First-principles data

formula	symmetry	system	theory	remark	result
neutral Ti atom interacting with a neutral Ta atom in vacuum	-	lowest state found, classical two-body scattering using the repulsive portion of V(R), COM collision energy	scalar-relativistic ωB97M-V	not checked against measurements	momentum-transfer cross section (at 100 eV) 3.98 Å²; momentum-transfer cross section (at 300 eV) 2.58 Å²; momentum-transfer cross section (at 1000 eV) 1.47 Å²; momentum-transfer cross section (at 3000 eV) 0.786 Å²
hydroxylated α-cristobalite SiO2(101) (4.9 OH/nm², single silanols)	-	etch step (*O)2HfF2 + HCl(g) → (*O)HfClF2···*OH (HCl adding across the Hf-O back bond; once the site has reacted with 1 HF; Hf in place of the reacting Si atom; the site also has a dative bond to *OH), simulation box with 1.63 nm² in-plane area	HSE06-D3(BJ)//r2SCAN+rVV10	r2SCAN+rVV10 missed its lab check on barriers	activation barrier (from the adsorbed state) 0.20 eV; transition-state energy (relative to the separated reactants) -0.17 eV; reverse barrier 0.38 eV; overall barrier (largest rise from any state to a later one) 0.20 eV
rutile germanium dioxide	P4_2/mnm	O-site Br	DFT-r2SCAN	-	distance from the Br atom to its nearest neighbour, Ge (charge +1) 2.22 Å; displacement of the Br atom from the lattice site (charge +1) 0.29 Å
cleavage of the In–Sb bond by H3PO4 in water for the InCl2(H2O)-SbH2 cluster model of InSb	-	with 3 extra explicit water molecules and 1 M etchant, route where the new group first attaches to the metal	ωB97M-V/C-PCM//B3LYP-D4	this method missed its lab check; includes the metal's uptake of water; the metal may hold too few waters	Gibbs energy of the product complex relative to the separated reactants (25 °C) 33.8 kJ/mol
am-In2O3	-	O atom (bonded to 3 In; 3.47 Å from the defect) at interstitial H (charge +1; as a hydroxyl; nearest metals In at 2.6 Å, In at 2.7 Å, In at 2.8 Å, In at 2.9 Å and In at 3.1 Å)	DFT-r2SCAN	such values missed their lab check; a learned potential made the glass	quadrupole coupling C_Q of ¹⁷O 2.81 MHz; field-gradient asymmetry η 0.41
CH3NCH* on Mo(321)	-	-	rev-vdW-DF2	this method missed its lab check	formation energy (against CH4(g), NH3(g) and H2(g)) 0.74 eV
zinc-blende GaAs	F-43m	F on As's site, charge 0, atom: As with 4 Ga at 2.47 to 2.50 Å, 3.9 Å from the defect	PBEsol ΔSCF on r2SCAN geometries	such values missed their lab check; one k-point can split like atoms by about 0.3 eV	core-level As 3d binding-energy shift (relative to the perfect crystal) 0.08 eV
neutral Kr atom interacting with a neutral Au atom in vacuum	-	lowest state found, classical two-body scattering using the repulsive portion of V(R), COM collision energy	scalar-relativistic LDA	not checked against measurements	momentum-transfer cross section (at 100 eV) 5.05 Å²; momentum-transfer cross section (at 300 eV) 3.30 Å²; momentum-transfer cross section (at 1000 eV) 1.90 Å²; momentum-transfer cross section (at 3000 eV) 1.04 Å²
(110)Si/SiO2 structure	-	O atom (bonded to 2 Si at 1.61 Å with an angle of 152°; 2.2 Å from the defect's centre; 2.2 Å into the amorphous SiO2 from the interface) at an O vacancy (charge 0; 0.2 Å into the amorphous SiO2 from the interface) in a stack	HSE06 ΔSCF	atoms' shifts narrowly missed their lab check; one small model of the interface	core-level O 1s binding-energy shift (relative to the same atom without the defect) -0.11 eV
bare Ru(0001)	-	reaction HfCp(NMe2)3 → C11H22HfN3* + H* (by C-H scission; HfCp(NMe2)3 = (cyclopentadienyl)tris(dimethylamido)hafnium) at a full inhibitor layer of ethanethiol (bound by EtSH → C2H5S* + ½ H2; 6.3 per nm²), 1.57 nm² cell, gas at 10 Pa	transition-state theory on r2SCAN+rVV10	not checked against measurements; a product has no bond to the surface, and might desorb; an unconfirmed saddle; assumes that the H is carried off; with estimated vibrations	log10 of the net rate per site in s⁻¹, ignoring competing reactions (150 °C) -30.0; log10 of the net rate per site in s⁻¹, ignoring competing reactions (250 °C) -25.6; log10 of the net rate per site in s⁻¹, ignoring competing reactions (350 °C) -22.6
Cu2O(100) with 5.6 bridging OH per nm² (a model of copper's native oxide), carrying the product of O-H* + Ru(PhEt)(Et-chd) → O-Ru(PhEt)(Et-chd·H)*	-	reaction Ru(PhEt)(Et-chd·H)* + H2 → RuH(PhEt)(Et-chd·H)* + H* (with that H on an atom that held the fragment), 1.43 nm² of surface per supercell	r2SCAN+rVV10	not checked against measurements; a lower path may exist	activation barrier (from the adsorbed state) 1.18 eV; transition-state energy (relative to the separated reactants) 1.08 eV
neutral Ar atom interacting with a neutral Pb atom in vacuum	-	energies in the center-of-mass system, collision at zero impact parameter, lowest state found	scalar-relativistic MP2	not checked against measurements; lacks spin-orbit coupling, which matters here	distance of closest approach (at 1 eV) 2.377 Å; distance of closest approach (at 3 eV) 2.108 Å; distance of closest approach (at 10 eV) 1.786 Å; distance of closest approach (at 30 eV) 1.484 Å; distance of closest approach (at 100 eV) 1.156 Å
clean W(110)	-	reaction C4H11OSi* + H2O → SiMe3(OMe) + OH* at a full inhibitor layer of methoxytrimethylsilane (bound by SiMe3(OMe) → SiC4H11O* + ½ H2; 2.7 per nm²), 1.48 nm² of surface per supercell	r2SCAN+rVV10	some of the layer's molecules broke further as it was packed	H-C distance at the transition state (a bond that the reaction forms) 1.41 Å; O-H distance at the transition state (a bond that the reaction breaks) 1.20 Å; C-W distance at the transition state (a bond that the reaction breaks, shorter of two) 2.39 Å; C-W distance at the transition state (a bond that the reaction breaks, longer of two) 3.55 Å; O-W distance at the transition state (a bond that the reaction breaks) 2.36 Å; lower bound on the transition state's imaginary frequency 1137 cm-1
a free-standing (112) film of 8 cation layers cut from tetragonal (P42/nmc) ZrO2	-	indexed on a 3.6 × 3.6 × 5.2 Å cell, with 3 × (O added as a peroxide) on each face per 37 Å² cell	r2SCAN on r2SCAN+rVV10 geometries	not checked against measurements	surface energy (mean of both faces, relative to the crystal and free O2 at 0 K) 2.1 J/m2; energy relative to the bulk monoclinic (P21/c) phase and free O2 at 0 K 691.1 meV per cation; energy of the crystal that it was cut from relative to the bulk monoclinic (P21/c) phase 79.8 meV per cation; energy change from the bare film (per O added as a peroxide, taking up O2, negative if favorable) 0.313 eV; magnitude of the difference between its faces' vacuum levels 0.00 eV
the gas-phase insertion SiHCl3 + SiH2 → SiH2ClSiHCl2	-	-	ωB97X-D3(BJ)	-	Si-Cl distance (reacting bond in the first reactant) 2.03 Å; Si-Cl Mayer bond order (reacting bond in the first reactant) 1.22; Hirshfeld charge on the Si in the first reactant 0.35 e
gas-phase dissociative ionization e⁻ + InMe(nPr) → InMe⁺ + nPr + 2 e⁻	-	-	r2SCAN-D4//ωB97X-D3(BJ)	not checked against measurements	thermochemical threshold energy at 0 K 8.14 eV
baddeleyite-type hafnium oxide	-	Hf-site Co, total magnetic moment 4 μB for q = +1 and 5 μB for q = 0, metastable configuration at q = +1	HISS	the same atoms are lower as another defect; may be a broken-symmetry spin state; such values missed their lab check	effective phonon energy (charge +1, along the +1/0 configuration coordinate) 27 meV; relaxation energy (charge 0, from the geometry of charge +1) 1.44 eV; Huang Rhys factor (charge 0, from the geometry of charge +1) 44; effective phonon energy (charge 0, along the +1/0 configuration coordinate) 29 meV; emission width at 0 K (electron capture at charge +1) 0.55 eV
Si	Fd-3m	interstitial Ti at the 30° Shockley partial, Burgers vector 1/6⟨112⟩, line along ⟨110⟩, glide plane (111), core structure: glide set, with its core atoms paired along the line, one defect per 15.4 Å of line	DFT-r2SCAN	-	distance from Ti to its nearest atom (in the bulk, charge +1) 2.47 Å; Löwdin charge of Ti (in the bulk, charge +1) 0.51 e; Hirshfeld moment of Ti (in the bulk, charge +1) 1.41 μB
the gas-phase dissociative ionization e⁻ + AlH2(NEt2) → AlH(NEt2) + H⁺ + 2 e⁻	-	-	B2GP-PLYP-D3(BJ)//ωB97X-D3(BJ)	not checked against measurements	thermochemical threshold energy at 0 K 17.15 eV
rhodium aluminide	Pm-3m	off-center C on the Rh site	RPBE + defect scattering theory	not checked against measurements; may not be converged with the cell's size	residual resistivity in the dilute limit 34.3 μΩ cm per at.%
bare (0001) surface of α-Al2O3	-	reaction Al* + 3 HCl(g) + 2 CO(g) → Al vacancy holding 3 H + AlCl3(CO)2(g) at a top Al atom (originally bonded to 3 O), periodic surface cell, 1.37 nm² in area	HSE06-D3(BJ)//r2SCAN+rVV10	not checked against measurements; the last uptake includes an O atom's return to its site	overall reaction energy per atom removed -2.11 eV
zirconium	P6_3/mmc	1/3[1-100](0001) slip, ε∥ = −2% (biaxial, in-plane, tension positive)	PBEsol on r2SCAN geometries	not checked against measurements	unstable stacking fault energy (relaxed only along the normal) 217 mJ/m²; fault energy after the whole slip (relaxed only along the normal) 191 mJ/m²
cyclo[CH(SiCl2)CHCHCHCH](a) → Cp(a) + SiCl2(a) step on a NiSi(111) slab with mixed Ni–Si termination	-	-	RPBE//rev-vdW-DF2	the barrier may be too low, as DFT didn't follow the whole path	activation barrier from the adsorbed reactant 0.43 eV
amorphous InGaZnO4	-	Zn atom (bonded to 3 O and 1 H; to 4 O without the defect; 1.65 Å from the defect) at an O vacancy holding one H (charge -1; as H on metal; the missing O was bonded to 3 In and 1 Zn; nearest metals Zn at 1.6 Å, In at 2.0 Å, In at 2.3 Å, In at 2.5 Å and Ga at 3.6 Å)	HSE06 on r2SCAN geometries	such values missed their lab check; a learned potential made the glass; metals trap two of the electrons, and in HSE06 such forms are almost never as stable as charge +1	quadrupole coupling C_Q of ⁶⁷Zn 11.5 MHz